DFT results

- Zr3PAs (Cmcm, #63): LDA near-Fermi-level density of states (DOS, window half-width ≈ 0.4 eV) 0.659 states/eV per atom